Computed values

Al6ScY [P-6m2, No. 187] / r2SCAN / C_abs/V of a small sphere in water (400–700 nm) 9.9 μm²/μm³ / C_abs/V of a small sphere in water (700–1350 nm) 4.2 μm²/μm³
Ca2GaRu [R3m, No. 160] / r²SCAN+rVV10 / C_abs/V of a small sphere in water (400–700 nm) 25 μm²/μm³ / C_abs/V of a small sphere in water (700–1350 nm) 8.1 μm²/μm³